DFT results

Within DFT (r2SCAN), Ca2InGaP2 [P4mm] is found to have a cell parameter a of 4.094 Å, a c of 8.803 Å, a calculated density of 3.676 g/cm^3, a mean distance to the closest neighbouring atom of 2.533 Å and an average P nearest-neighbor distance of 2.354 Å.